DFT results

At the HSE06 (partly with r2SCAN force constants) + T-matrix and Boltzmann transport level, a Ni interstitial in 4H-silicon carbide (direction-averaged, 4H stacking, uncharged defect) (remark: the same calculation in r2SCAN missed its lab check; rough, as it's largely extrapolated to long waves; from a small supercell, whose images affect the defect strongly) shows a lattice thermal conductivity at 300 K (1e21 defects/cm³) of 79.1 W/(m K).